Within PBEsol on r²SCAN geometries, a single interstitial Sb atom in a-Ta40W35Si25 (optimized from starting points in the largest free-volume pockets, avg. over sites) (remark: not checked against measurements; a learned potential made the glass; an estimate, as the glass settled further at some sites) is found to have a solution energy referenced to bulk Sb of 1.63 eV.
Indium at an interstitial site in hexagonal Ti3SiC2 (titanium silicon carbide) (P63/mmc, no. 194) was studied in r2SCAN meta-GGA (remark: not checked against measurements; it pushes an atom of Si off its site), where its solution energy of In relative to bulk In equals 1.82 eV.
Within RPBE on r²SCAN geometries, Ti on Ni's site in NiSi2 (Fm-3m) (rich limits set by the pure elements or spontaneous vacancies, ignoring other compounds) (remark: not checked against measurements) is found to have a dissolution energy of Ti from bulk Ti (Ni-rich) of 1.78 eV and a dissolution energy of Ti from bulk Ti (Si-rich) of 0.84 eV.
Interstitial B in Zr (P63/mmc) (most stable site, B next to 6 Zr, B taken from B2H6 with release of H2) was studied in RPBE on rescaled r²SCAN geometries (remark: the same calculation in r2SCAN missed its lab check on heats of solution), where its solution energy without ZPE correction equals -0.44 eV and its energy of dissolution (r2SCAN ZPVE included) equals -0.77 eV.
One He atom in amorphous MgSiO3 (at one cell's lowest site, centred 2.35 Å from the nearest atom of the undisturbed glass, closest contact He to Mg 2.35 Å) was studied in r²SCAN+rVV10 (remark: not checked against measurements; a learned potential made the glass), where its solution energy (relative to the free gas, negative if bound) equals 0.03 eV and its ZPE correction to the solution energy equals 0.04 eV.
The bound Br–vacancy pair, with the vacancy on the N site, in tetragonal Ti2N (dititanium nitride) (P42/mnm, no. 136) (Br coordinated by 6 Ti, vacancy formation energy included, Br from HBr releasing H2, removed N referenced to elemental N) was studied in RPBE on rescaled r²SCAN geometries (remark: not checked against measurements), where its solution energy without ZPE correction equals 6.67 eV and its energy of dissolution (r2SCAN ZPVE included) equals 6.70 eV.
Within r2SCAN meta-GGA, a silicon substitutional on aluminum in tetragonal NbAl3 (niobium trialuminide) (I4/mmm, no. 139) (lowest-energy inequivalent site) (remark: not checked against measurements) is found to have a defect formation energy of dissolved Si, chemical potentials fixed by bulk Si and bulk Al of 0.26 eV.
A rhodium substitutional on silicon in cubic CoSi2 (cobalt disilicide) (Fm-3m, no. 225) was studied in optB86b-vdW on r²SCAN geometries (remark: not checked against measurements), where its defect formation energy of dissolved Rh, chemical potentials fixed by bulk Rh and bulk Si equals 0.75 eV.